Q: What does r2SCAN give for the Ba-Pd-Ga compound Ba$_{2}$Pd$_{2}$Ga$_{3}$ (C2/m, monoclinic)?
A: The per-atom electron population of the occupied Ga(4p) states is 2.4 and the occupied Ga 4p band centre relative to E$_{F}$ is -2.57 eV.

Task: estimate the r2SCAN result for the La-Pd-Zn compound La$_{2}$Pd$_{5}$Zn$_{2}$ (P4/mmm, tetragonal).
Answer: minimum palladium–zinc bond distance d$_{min}$ 2.51 Å, closest Zn–Zn contact distance 2.51 Å, minimum lanthanum–palladium bond distance d$_{min}$ 2.99 Å, closest Pd–Pd contact distance 2.99 Å and minimum lanthanum–zinc bond distance d$_{min}$ 3.27 Å